Calculated properties

Compound; Case; Functional; Remark; Greatest recoil energy of any of the slab's O atoms [eV]; Greatest recoil energy of any of the slab's H atoms [eV]; Greatest recoil energy of any of the slab's F atoms [eV]
α-cristobalite SiO2(101) bearing 4.9 single silanols per nm² plus 2.5 added HF per nm²; one impact of a neutral 50 eV Ar atom, incident along the normal, on a line that passes 1.30 Å from O 1.1 Å below the top and 0.26 Å from Si 2.1 Å below the top, slab at 0 K; r2SCAN molecular dynamics; one trajectory, not a mean; 8.47; 0.49; 0.92